Q: What does r²SCAN on HSE06 geometries give for the P–Ti complex (P_C–Ti_Si) in 4H-SiC (4H phase, net charge 0, total spin 1/2, k sites of the carbon and silicon sublattices, approximate point group Cs) (remark: not fully relaxed)?
A: The net spin magnetization summed over all C sites is 0.15 electrons, the net spin magnetization summed over all P sites is 0.03 electrons, the net spin magnetization summed over all Si sites is 0.18 electrons and the net spin magnetization summed over all Ti sites is 0.64 electrons.